Computed values

gamma-LiBO₂ by r²SCAN => formation enthalpy -2.55 eV atom⁻¹; vs experimental value: LiBO2 (P21/c): formation enthalpy = -1032.2 kJ/mol (298.15 K)
Ge₂Te₃ (#2) by r²SCAN => formation enthalpy -0.04 eV atom⁻¹
Bi3InTa4O16 (P1) by r²SCAN => formation enthalpy -2.45 eV atom⁻¹
CuIn2PS2 (I-4m2) by r²SCAN => formation enthalpy -0.54 eV atom⁻¹
Sr4As2O (I4/mmm) by HSE06 => formation enthalpy -1.72 eV atom⁻¹
K₂SbO₂(PO₄) (#62) by r²SCAN => formation enthalpy -2.15 eV atom⁻¹
Y₄CoGa₃ (#25) by r²SCAN => formation enthalpy -0.54 eV atom⁻¹
MnSb₃ (#204) by r²SCAN => formation enthalpy -0.06 eV atom⁻¹
LaPaS4 (R-3m) by r²SCAN => formation enthalpy -2.14 eV atom⁻¹
Mg₂InSbO₆ (#146) by HSE06 => formation enthalpy -2.06 eV atom⁻¹
Zr6C5 (C2/m) by r²SCAN => formation enthalpy -0.97 eV atom⁻¹
Y₃HgTe₂ (#71) by r²SCAN+rVV10 => formation enthalpy -1.26 eV atom⁻¹
antiperovskite Ho₃InN by r²SCAN+rVV10 => formation enthalpy -1.24 eV atom⁻¹
AlSb (F-43m) by r²SCAN => formation enthalpy -0.28 eV atom⁻¹; vs experimental value: formation enthalpy = -50.4 kJ/mol (298 K)
Y₂Fe₂Ni₁₅ (#166) by r²SCAN => formation enthalpy -0.19 eV atom⁻¹
ZnBiAs (#1) by r²SCAN+rVV10 => formation enthalpy 0.08 eV atom⁻¹
Th₃N₄ (#166) by HSE06 => formation enthalpy -1.70 eV atom⁻¹; vs experimental value: formation enthalpy = -1.9218 eV/atom (298 K)
Zr6AlC4 (Cmcm) by r²SCAN => formation enthalpy -0.86 eV atom⁻¹
Rh₇B₃ (#186) by r²SCAN => formation enthalpy -0.27 eV atom⁻¹
Y2SeO6 (P212121) by r²SCAN => formation enthalpy -2.53 eV atom⁻¹
Nb₅Ge₄ (#62) by PBEsol => formation enthalpy -0.48 eV atom⁻¹
NaCl-type LaO by r²SCAN+rVV10 => formation enthalpy -3.13 eV atom⁻¹
Rb₂Sn₂O₃ (#166) by r²SCAN+rVV10 => formation enthalpy -1.62 eV atom⁻¹
K₂Ni₁₂As₇ (#174) by r²SCAN => formation enthalpy -0.27 eV atom⁻¹